First-principles data

| Formula | Space group | System | Theory | Remark | Result |
|---|---|---|---|---|---|
| titanium molybdenum telluride TiMo3Te8 | P-6m2 | neutral Ti interstitial (Ti_i), 36-atom cell, from the pure elements | r2SCAN+rVV10 | - | ΔEf 0.96 eV |
| CuAlTiS4 | Imma | neutral Ti interstitial, 28-atom cell, from the pure elements | LDA | doubtful: it includes the strain energy of another functional's geometry | ΔEf -1.33 eV |
| A15 Ti3Pt | - | - | LDA | - | density of states N(E) averaged over approximately EF ± 0.4 eV 1.259 states/eV per atom |
| manganese gold nitride Mn2AuN | R-3m | - | HISS | - | maximum spin magnetic moment on a single atom 3.587 μ_B |
| gold oxide AuO | P2_1/c | N substituting for O (NO), 1 in 16 | PBEsol | doubtful: the moment doesn't fit the electron count, so bands are partly filled on this k-mesh | computed E_gap (HOMO-LUMO) 0.000 eV |
| intermetallic BaCa2Zn2Ga2 | R-3m | - | PBEsol | - | bulk modulus B 34 GPa |
| cadmium cobalt fluoride CdCo2F6 | P-31m | - | PBEsol+DMFT | - | largest paramagnetic-state d-shell local moment at long times 2.930 μ_B; max. instantaneous d moment 2.941 μ_B |
| SnGe6S3Te4 | Cm | neutral Ge-site vacancy (VGe) (3-fold site), 28-atom cell | HSE06 | - | computed largest energy gap near the Fermi level 0.484 eV; computed E_gap (HOMO-LUMO) 0.000 eV |
| intermetallic CaScTaIr2 | I-4m2 | - | optB88-vdW | doubtful: it includes the strain energy of another functional's geometry | heat of formation -0.69 eV per atom |
| barium zinc selenide Ba2ZnSe3 | Pnma | neutral Se-site vacancy (VSe) (site 3 of 3), 48-atom cell | HSE06 | - | mean radial displacement of the defect's first coordination shell (positive outward) -0.207 Å; largest atomic shift in the host crystal 0.715 Å |
| CoPdSi4 | R-3m | neutral Si-on-Co antisite, 24-atom cell, from the pure elements | AM05 | doubtful: it includes the strain energy of another functional's geometry | ΔEf 3.34 eV |
| intermetallic Ta3Cr(110) | P4/mmm | 4.5 Å film | r²SCAN | - | average nearest-neighbor distance 2.535 Å; separation of the film's two opposite outermost atomic planes 2.092 Å; shortest interatomic distance 2.469 Å |